{"compound": "rutile germanium oxide", "space_group": "P42/mnm", "system": "complex formed by silicon on the germanium site and a germanium monovacancy, charge -3, spin 1/2, about C1 symmetry, nucleus: O with 1 Si at 1.80 Å and 1 Ge at 1.93 Å, with the most spin", "method": "HSE06", "¹⁷O Fermi contact term [MHz]": -58.3, "¹⁷O anisotropic HFCC A_aniso (A∥ = A_iso + 2A_aniso) [MHz]": -130, "spin density integrated over the atom's Voronoi cell [electrons]": 0.847, "atomic s spin population ρs (PAW sphere) [electrons]": 0.014, "p-orbital spin population in the atom's PAW sphere [electrons]": 0.690}
{"compound": "initially bare TiN(100), then modified (added O: 8.4 per nm²)", "system": "recoil ejection of O from the surface, kick along the outward normal to the O atom, which has 2 O-Ti bonds to the surface and is outermost, 0.71 nm² cell at 0 K", "method": "r2SCAN+rVV10 on r2SCAN geometries", "remark": "not checked against measurements", "frozen-geometry removal energy E_rem of neutral O [eV]": 8.81}
{"compound": "antipolar HfO2 (orthorhombic, Pbca, No. 61) with site occupancies of 3.12% La (cation) and 1.56% H (anion)", "system": "stress-free, one quasi-random Hf31LaO63H cell", "method": "PBEsol", "remark": "not checked against measurements", "smallest pseudocubic lattice constant [Å]": 5.009, "intermediate edge length of the pseudocubic cell [Å]": 5.064, "longest edge of the pseudocubic cell [Å]": 5.227}
{"compound": "adsorbate-free Cu(111)", "system": "N atom (in NH2; bonded to 2 H, and to 2 Cu of the surface) of the adsorbed product of the step NH3 → NH2* + H* (NH3 dissociates at a bond to H), coverage 1.14 per nm²", "method": "RPBE ΔSCF on r2SCAN+rVV10 geometries", "remark": "the product may have lower forms", "binding energy of the N 1s photoemission line (zero at the Fermi level, calibrated using one measured line) [eV]": 397.58}
{"compound": "molybdenum disilicide", "system": "step running along the [1-10] direction on the (110) facet, C11b structure, unreconstructed, one layer high, from the vicinal (3 3 -2) surface with terraces 11.7 Å wide, lowest-energy edge termination in PBEsol at midway chemical potentials, whose least coordinated atom is Si with 5 neighbours, with 1 more Si atom per period than the crystal and its terraces would have, for the Si atom with 5 neighbours within 3.13 Å", "method": "PBEsol", "displacement u⊥ from the bulk lattice site (normal to the vicinal plane, positive outwards) [Å]": -0.20, "average bond length change relative to bulk [%]": -1.9}
{"compound": "Bi at the Σ3 (110) twist grain boundary in bcc Mo", "system": "one solute atom per 0.84 nm²", "method": "RPBE", "remark": "only its sign in r2SCAN was checked against measurements", "ΔW_sep per solute atom (Rice-Wang), solute at the most stable site of either fracture surface, negative for embrittlement [eV]": -3.76}
{"compound": "a-InGaO (In:Ga = 1:2)", "system": "In atom (bonded to 6 O at 2.12 to 2.25 Å), defect-free, quenched sample 4", "method": "r2SCAN with semicore states", "remark": "such values missed their lab check, which had only other elements; a learned potential made the glass", "QCC C_Q for In-115 [MHz]": 124}
{"compound": "an isolated pair of neutral Ta and Pb atoms", "system": "lowest electronic state found, relative to the separate atoms", "method": "scalar-relativistic CCSD(T)", "remark": "not checked against measurements; lacks spin-orbit coupling, which matters here", "interatomic potential energy U(r) at r = 2.2 Å [eV]": -0.260, "interatomic potential energy U(r) at r = 2.4 Å [eV]": -1.381}
{"compound": "second transition state in the aqueous cleavage of the Si-H bond of SiH2(NH2)-H (a cluster model of hydrogen-rich nitride or polysilazane) by F⁻", "system": "3 further explicit waters, etchant at 1 mol/L, associative path; at this point: H transfer", "method": "B3LYP-D4/C-PCM", "silicon–hydrogen separation along the bond to the leaving group [Å]": 1.490, "abs(ν_imag) [cm-1]": 1037}
{"compound": "gaseous Hf2(thd)2(OiPr)6", "system": "from the crystal with space group P-1, 1 formula unit per primitive cell, an ordered model of a disordered crystal", "method": "rev-vdW-DF2", "electric dipole moment [D]": 0.66, "lowest harmonic vibrational wavenumber [cm-1]": 18, "mean r(Hf–O) [Å]": 2.084, "mean ligand-bridged Hf–Hf distance [Å]": 3.454}
{"compound": "monoclinic gallia", "system": "complex formed by nitrogen on the oxygen site and zirconium on the gallium site, charge 0, on the O site with 4 Ga at 1.87 to 2.07 Å and the Ga site with 6 O at 1.94 to 2.07 Å", "method": "r2SCAN", "Q_Ga (Bader, single atom at r = 2.6 Å from the defect centre) [e]": 1.84, "Q_O (Bader, single atom at r = 3.0 Å from the defect centre) [e]": -1.31, "O Bader charge (mean of 4 atoms, 3.1 Å from defect centre) [e]": -1.31, "O Bader charge (mean of 2 atoms, 3.8 Å from defect centre) [e]": -1.30, "Q_O (Bader, single atom at r = 4.0 Å from the defect centre) [e]": -1.30, "Q_O (Bader, single atom at r = 4.1 Å from the defect centre) [e]": -1.30}
{"compound": "clean (100) surface of germanium with p(2×2) ordering of buckled dimers", "system": "B atom (bonded to 3 Cl, and to Ge of the surface) of intact adsorbed BCl3, coverage 0.78 per nm²", "method": "r2SCAN on r2SCAN+rVV10 geometries", "remark": "partly dissociated, with a bond stretched by over 18%; at best metastable, as a reacted form is lower; less sure, as electrons probably drifted into a level that the hole pulls down", "q_Bader(B) with the core hole (hole charge included) [e]": 0.17, "gain in QTAIM electron population of the adsorbate due to the core hole (exaggerates the charge transfer)": 0.77}
{"compound": "otherwise H-terminated Si(001)-(2×1) with rebonded SB steps", "system": "reaction SiH2Cl2(g) → SiH2Cl* + Cl* (dissociative adsorption) at two neighbouring rebonded atoms at a step's foot (bare Si and bare Si), 4.73 nm² cell", "method": "transition-state theory on RPBE//r2SCAN+rVV10", "remark": "r2SCAN+rVV10 missed its lab check on barriers; a lower path may exist", "log10 of the rate in s⁻¹ per unoccupied site for gas-phase reactant at 1 Torr crossing the barrier at 400 °C": -0.8, "log10 of the rate in s⁻¹ per unoccupied site for gas-phase reactant at 1 Torr crossing the barrier at 600 °C": -0.3, "log10 of the rate in s⁻¹ per unoccupied site for gas-phase reactant at 1 Torr crossing the barrier at 800 °C": 0.1, "log10 of the rate in s⁻¹ per unoccupied site for gas-phase reactant at 1 Torr crossing the barrier at 1000 °C": 0.5}
{"compound": "alpha-cristobalite SiO2 (101) surface carrying 4.9 × 10¹⁴ single silanols/cm²", "system": "band of the bend of OH bonded to Si (mixed with the Si-O stretch of OH bonded to Si; motion of the slab's own bonds; the lower in wavenumber of 2 such; one mode per cell) at the reacting site before the step O-SiMe3* + SiCl4 → O-SiCl3* + SiMe3Cl (earlier: SiMe3(NMe2) binds at O-H and loses NMe2 as HNMe2), 1.6 nm² cell", "method": "PBEsol", "remark": "not checked against measurements", "out-of-plane IR intensity per cell [km/mol]": 6.7}
{"compound": "bare tetragonal SrTiO3(001), TiO2-ended", "system": "ordered monolayer of the thiol C12H26S (R-SH → RS* + H*, R = dodecyl, H* on a surface anion), 4.95 molecules per nm², 3 per cell", "method": "BEEF-vdW on rev-vdW-DF2 geometries", "remark": "not checked against measurements; protons moved, so the layer isn't quite the equation's product", "reaction energy per molecule relative to the uncoated surface and gas-phase molecules (negative = favorable) [eV]": -1.44}
{"compound": "titanium trialuminide", "space_group": "I4/mmm", "system": "D022 structure, in tension along [100], other stresses relaxed", "method": "r2SCAN", "stiffness of the softest long-wavelength acoustic mode at a tensile strain of 12.5% [GPa]": 13.2}
{"compound": "W", "space_group": "Im-3m", "system": "adsorbed atomic N on the (110) surface, unreconstructed, with the step along [1-11], on the vicinal (5 4 -1) surface with terraces 11.6 Å wide, one N per 8.2 Å of step, with N in the terrace's middle, bonded to 3 W of the terrace", "method": "PBEsol", "z − z(unrelaxed terrace) [Å]": 1.09, "shortest N-W interatomic distance [Å]": 1.96}
{"compound": "amorphous Al3O3N", "system": "reaction Al-O + NH3 → Al-NH2 + H-O of one molecule with one Al-O bond, at one 1.78 Å bond picked for a low transition state and for a low product, with the attacked Al bonded to 4 O and 1 N, and the leaving O to 3 Al at angles of 131° and 134° to the bond", "method": "r2SCAN on r2SCAN+rVV10 geometries", "remark": "not checked against measurements; a learned potential made the glass; other bonds change too; the search is unsure in glasses with a metal", "energy of the pre-reaction complex relative to the gas-phase molecule and the bare glass [eV]": 0.70}
{"compound": "WSi2(112) surface reaction WOF* → WF* + O* (tetragonal structure, Si-terminated slab, 9.6 at./nm² of preadsorbed O)", "system": "1.24 nm² cell", "method": "rev-vdW-DF2", "remark": "this method puts whole depositions too far uphill; the surface itself rearranges; the layer rearranges into a higher form than its reference, and a lower one may exist; the layer rearranges into a lower form than its reference; an adsorbed state may be short-lived; the layer has a lower arrangement that the search missed; the search may have missed a lower arrangement of the layer; may include a further rebuilding of the surface", "ΔrE for separately adsorbed species [eV]": -0.03}
{"compound": "bixbyite indium sesquioxide", "space_group": "Ia-3", "system": "sodium on the indium site, on the In site with 6 O neighbours at a mean 2.19 Å, net spin 1 μB at charge +1 and 0 μB at charge 0", "method": "HISS", "remark": "the same atoms are lower as another defect; the host also self-traps holes; such values missed their lab check", "vertical optical emission energy, defect to valence band, charge 0 before capture [eV]": 0.13, "vertical absorption energy for exciting a valence band electron to the defect at charge +1 [eV]": 2.33}
{"compound": "the sublimation 1/2 In2(C2H6NO)2(Et)4(s) → InC6H16NO(g) (C2H6NO has SMILES NCC[O-])", "system": "molecular crystal, space group P21/c, 2 formula units per primitive cell, hypothetical packing copied from the Al analogue", "method": "rev-vdW-DF2", "remark": "this method missed its lab check on differences between like compounds; this functional's sublimation energies depend on the pseudopotentials", "static sublimation energy without vibrational contributions [kJ mol⁻¹]": 132.5, "Δ_subH at 298 K [kJ mol⁻¹]": 128.4}
{"compound": "SiH2Cl2/GaAs(100)-(2×2), As dimers with one H apiece", "system": "coverage 0.78 per nm², intact", "method": "r2SCAN+rVV10", "surface deformation energy [eV]": 0.01, "distortion energy of the adsorbate, E_dist,ads [eV]": 0.01, "interaction energy of adsorbate and substrate frozen in their adsorbed geometries [eV]": -0.43, "nonlocal vdW term of the adsorption energy [eV]": -0.28, "change in vibrational zero-point energy (ZPE) due to adsorption [eV]": 0.01, "largest harmonic wavenumber of the adsorbed species [cm-1]": 2291}
{"compound": "Au2Ca", "space_group": "Imma", "method": "PBEsol", "remark": "not checked against measurements", "spin-summed Fermi surface area [Å⁻²]": 19.9, "average Fermi velocity [×10⁵ m/s]": 8.72, "g(EF), electronic density of states per atom at the Fermi level [states/(eV atom)]": 0.320}
{"compound": "amorphous In-Ga-Zn oxide (In:Ga:Zn = 1:2:1)", "system": "Zn atom (bonded to 4 O at 1.91 to 2.07 Å), defect-free, quenched sample 8", "method": "LAK on r2SCAN geometries", "remark": "such values missed their lab check; a learned potential made the glass", "zinc-67 quadrupolar coupling C_Q [MHz]": 25.2}
{"compound": "hydroxylated m-HfO2(-111) (2.3 terminal OH nm⁻², 2.3 bridging OH nm⁻²)", "system": "reaction O-H* + Mn(EtCp)2 → O-Mn(EtCp)* + EtCpH (first ligand exchange), 1.31 nm² cell", "method": "r2SCAN+rVV10", "remark": "crowded by its periodic images; the gas's spin state is unsure", "difference in zero-point energy between the transition state and the separated reactants [eV]": -0.13}
{"compound": "Al3GaP4", "space_group": "P-43m", "system": "hafnium on the gallium site, an ordered alloy", "method": "r2SCAN", "hafnium Bader net charge at a total defect charge of +1 [e]": 1.96}
{"compound": "hydroxylated wurtzite ZnO(10-10) with 3.0 terminal OH, 3.0 bridging OH and 3.0 H2O per nm²", "system": "surface Zn atom (bonded to 3 O, and to S of the adsorbate; 1.4 Å below the adsorbate-free surface's top heavy atom) beside reacted EtSH (split into C2H5S (on Zn) and H2O (with OH from the slab, with no bond to the surface)), coverage 0.75 per nm²", "method": "PBEsol ΔSCF on r2SCAN+rVV10 geometries", "remark": "its lab check passed, but had no case like this; its calibration, in a metal, may not carry over; other products may be lower", "binding energy Eb of the zinc 2p3/2 level with respect to the vacuum level of the surface without adsorbates (calibrated to one measured line) [eV]": 1025.64}
{"compound": "InGaZnO4 (space group R3m) doped with 3.1×10²¹ cm⁻³ Sb on 25% of the Zn sites", "system": "crystal with Ga and Zn in separate layers, periodic array of neutral dopants, at the undoped r2SCAN lattice, site symmetry 1", "method": "r2SCAN", "remark": "not checked against measurements; the host is distorted throughout the cell; another form is close in energy, and other methods may prefer it", "c-axis lattice strain upon cell relaxation [%]": 1.685, "basal-plane strain upon cell relaxation [%]": 0.958, "linear lattice dilation per unit dopant density [Å³]": 3.91, "calculated change in Eg due only to the lattice strain from the dopants [eV]": -0.151}
{"compound": "gas-phase reaction HfCl4 + PH3 → Hf(PH2)Cl3 + HCl", "method": "transition-state theory with Eckart tunneling on ωB97M-V//ωB97X-D3(BJ)", "remark": "this method missed its lab check on rates", "decadic logarithm of the reaction rate constant in cm³ per molecule per second at 100 °C in the high-pressure limit": -34.1, "decadic logarithm of the reaction rate constant in cm³ per molecule per second at 200 °C in the high-pressure limit": -29.5, "decadic logarithm of the reaction rate constant in cm³ per molecule per second at 300 °C in the high-pressure limit": -26.5, "decadic logarithm of the reaction rate constant in cm³ per molecule per second at 400 °C in the high-pressure limit": -24.3}
{"compound": "gaseous SbMe3", "system": "name: trimethylantimony", "method": "binary-encounter-Bethe (BEB) theory on Hartree-Fock orbitals with an ωB97M-V threshold", "remark": "this method missed its lab check", "peak total electron-impact ionisation cross-section [Å²]": 13.8}
{"compound": "gas-phase ligand-exchange reaction Ta(CH3)3Br2 + Al(CH3)3 → Ta(CH3)4Br + Al(CH3)2Br", "method": "r2SCAN-D4 on a saddle from the learned potential OrbMol-v2", "remark": "not checked against measurements; DFT didn't confirm this saddle", "Eel(TS) − ΣE_el(isolated reactants) for the singlet path [kJ mol⁻¹]": -30.1}
{"compound": "IGZO", "space_group": "P2/m", "system": "complex formed by nitrogen on the oxygen site and silicon on the gallium site, with its cations ordered, on the O site with 2 Ga + 2 Zn neighbours at a mean 2.03 Å, net spin 1 μB at charge +1 and 0 μB at charge 0", "method": "HSE06", "remark": "such energies were too low in their lab check", "vertical luminescence energy for conduction-band electron capture, initial defect charge +1 [eV]": 0.24, "vertical defect-to-conduction-band transition energy, initial charge 0 [eV]": 2.62, "vertical optical emission energy, defect to valence band, charge 0 before capture [eV]": 0.40, "vertical absorption energy for exciting a valence band electron to the defect at charge +1 [eV]": 2.78}